With HSE06 hybrid DFT, we obtain for a neutral nickel antisite on the tin site (site 2 of 3) in Ni2InSn in Pmm2 (24-atom cell, from the pure elements) (remark: doubtful: it includes the strain energy of another functional's geometry) a defect formation energy of 1.1 eV.
With rVV10, we obtain for a neutral Zr-on-Hf antisite in HfZr3Bi4 in Pmmn (32-atom cell, from the pure elements) (remark: doubtful: it includes the strain energy of another functional's geometry) a defect formation energy of -0.4 eV.
With optB88-vdW, we obtain for a neutral Se interstitial in Cd5Zn2S6Se in R3m (42-atom cell, from the pure elements) (remark: doubtful: it includes the strain energy of another functional's geometry) a defect formation energy of 2.0 eV.
Calculations on a neutral chlorine monovacancy (2-fold site) in PbCdOCl2 in P2_1/c (40-atom cell, from the pure elements) with HSE06 hybrid DFT yield a defect formation energy of 3.4 eV.
With OFR2, we obtain for a neutral In vacancy in Hf9In2Al in P4/mmm (24-atom cell, from the pure elements) (remark: doubtful: it includes the strain energy of another functional's geometry) a defect formation energy of 3.7 eV.
Calculations on a neutral titanium monovacancy in Ti2Ta3Ge3 in P6_3/mcm (32-atom cell, from the pure elements) with r2SCAN meta-GGA yield a defect formation energy of 2.0 eV.
With r2SCAN+rVV10, we obtain for a neutral mercury monovacancy (site 1 of 4) in BeHg2Te3 in P3m1 (36-atom cell, from the pure elements) (remark: doubtful: it includes the strain energy of another functional's geometry) a defect formation energy of 0.9 eV.
With optB88-vdW, we obtain for a neutral palladium monovacancy (site 3 of 4) in Ca2MnPd9 in P4/mmm (24-atom cell, from the pure elements) (remark: doubtful: it includes the strain energy of another functional's geometry) a defect formation energy of 1.2 eV.
Calculations on a neutral iridium antisite on the zinc site in Ir2ZnGa in Fm-3m (32-atom cell, from the pure elements) with r2SCAN+SOC (remark: doubtful) yield a defect formation energy of 1.8 eV.
Calculations on a neutral hydrogen monovacancy in K2NaRhH6 in P-3m1 (30-atom cell, from the pure elements) with HSE06 hybrid DFT (remark: doubtful: it includes the strain energy of another functional's geometry) yield a defect formation energy of 1.4 eV.
With OFR2, we obtain for a neutral aluminum monovacancy in Ti4AlSnC2 in P-6m2 (32-atom cell, from the pure elements) (remark: doubtful: it includes the strain energy of another functional's geometry) a defect formation energy of 3.0 eV.
Calculations on a neutral hydrogen interstitial defect in CsScHgF6 in P312 (27-atom cell, from the pure elements) with r2SCAN meta-GGA yield a defect formation energy of 0.4 eV.
Calculations on a neutral H interstitial in La6SiP2Se3 in C2/m (36-atom cell, from the pure elements) with HSE06 hybrid DFT (remark: doubtful: it includes the strain energy of another functional's geometry) yield a defect formation energy of 0.0 eV.
With HSE06 hybrid DFT, we obtain for a neutral Y interstitial in YCu3Al2 in P6/mmm (54-atom cell, from the pure elements) (remark: doubtful: it includes the strain energy of another functional's geometry) a defect formation energy of 1.9 eV.
With PET-OMAD-S (machine-learned potential), we obtain for neutral interstitial yttrium in Y3RhGa3Si2 in P31m (27-atom cell, from the pure elements) a defect formation energy of 5.2 eV.
With HSE06 hybrid DFT, we obtain for neutral interstitial oxygen in SrPO3F in P2_1/c (24-atom cell, from the pure elements) (remark: doubtful: it includes the strain energy of another functional's geometry) a defect formation energy of 2.4 eV.